Simulation summary

- single Cu adatom on O-covered Ru(0001) (θ_O = 0.25 ML): GGA-PBEsol (remark: not checked against measurements; the added element's arrangement is assumed) E_a for hopping along the fast-diffusion direction 0.264 eV
- Pd self-adatom on Pd(100): RPBE (remark: the same calculation in r2SCAN+rVV10 missed its lab check on barriers; the slab's magnetism may be an artefact) E_a for hopping along the fast-diffusion direction 0.659 eV, E_a (exchange mechanism, adatom with surface atom) 0.843 eV